Compound; Symmetry; System; Theory; Energy of formation [eV/atom]
MnCoRu4Sb2; P4/mmm; 1:1 superlattice; PBEsol; 0.12